First-principles data

hybrid DFT (HSE06) run on GaNiLaSi [Cmcm, #63] finished: incompressibility = 99 GPa
DFT (PBEsol) run on Cd3V [Pm-3m, #221] finished: incompressibility = 63 GPa
EAM (force field) run on PtPd3CoNi5 [Pmm2, #25] finished: incompressibility = 171 GPa
MACE-MPA-0 (machine-learned potential) run on Ru7V [Fm-3m, #225], using the VNi7 cell parameters finished: incompressibility = 790 GPa
SevenNet-0 (machine-learned potential) run on Y4Si2SeS [R3m, #160] finished: incompressibility = 60 GPa
DFT (PBEsol) run on AlCd3Pd4 [I4/mmm, #139] (remark: doubtful) finished: incompressibility = 144 GPa
DFT (PBEsol) run on InRhZrMg [F-43m, #216] finished: incompressibility = 127 GPa
PET-MAD-S 1.6 (machine-learned potential) run on CsNa2VO4 [I-42m] finished: incompressibility = 46 GPa
DFT (PBEsol) run on V2W3O12 [Pbcn] finished: incompressibility = 64 GPa
MACE-MPA-0 (machine-learned potential) run on Ag3TaS3Te [R3m] finished: incompressibility = 19 GPa
DFT (LDA) run on InCoZrMg [F-43m, #216], using the MgZrIrIn cell parameters finished: incompressibility = 94 GPa
hybrid DFT (HSE06) run on Pt3RhSr2Si4 [P-4m2, #115] finished: incompressibility = 130 GPa
DFT (r2SCAN) run on Ir5Fe2Si [Pbam, #55] (remark: not the ground state) finished: incompressibility = 286 GPa
DFT (r2SCAN) run on Co2FeS4 [C2/m, #12] (remark: doubtful: it relaxed to a cell whose proportions differ from the given one's by over 8%) finished: incompressibility = 58 GPa
DFT (r2SCAN) run on BaSi4O9 [C2, #5] finished: incompressibility = 159 GPa
PET-OMAD-S (machine-learned potential) run on NbScP2 [P4/mmm, #123] finished: incompressibility = 129 GPa
MACE-MPA-0 (machine-learned potential) run on Hf4CO2N [P4/mmm] finished: incompressibility = 256 GPa
PET-OMAD-S (machine-learned potential) run on Al5N2As2Sb [R3m, #160] finished: incompressibility = 77 GPa
SevenNet-0 (machine-learned potential) run on URbF6 [R-3, #148] finished: incompressibility = 12 GPa
PET-OMat-S (machine-learned potential) run on VZr2Si2 [P4/mbm, #127] finished: incompressibility = 142 GPa
DFT (PBEsol) run on NbZrHfSb [I4/mmm, #139] finished: incompressibility = 133 GPa
DFT (r2SCAN) run on copper(I) tetrabromoaluminate [I-4, #82], using the CuGaBr4 cell parameters finished: incompressibility = 10 GPa
DFT (PBEsol) run on AlCdAsTe [R3m, #160] finished: incompressibility = 54 GPa
MACE-MPA-0 (machine-learned potential) run on AlNi2Mg [P4/mmm, #123] finished: incompressibility = 112 GPa
DFT (r2SCAN) run on LaYNi4Ga2 [P-6m2] finished: incompressibility = 94 GPa
DFT (PBEsol) run on Ni3SrB [Imma, #74] finished: incompressibility = 109 GPa
r2SCAN+rVV10 run on MnGeCl4 [C2/m] finished: incompressibility = 23 GPa
MACE-MPA-0 (machine-learned potential) run on ZnHgCd2Te4 [Pm, #6] finished: incompressibility = 37 GPa
DFT (r2SCAN) run on MgAs2 [Cmce], on the lattice of MgP2 finished: incompressibility = 107 GPa
DFT (r2SCAN) run on MgSr2Se3 [P-3m1, #164], using the Sr2MgS3 cell parameters finished: incompressibility = 83 GPa
DFT (r2SCAN) run on Ag3Cu2Sc3 [P-62m, #189] finished: incompressibility = 92 GPa
SevenNet-l3i5 (machine-learned potential) run on GaScF6 [R-3, #148] finished: incompressibility = 22 GPa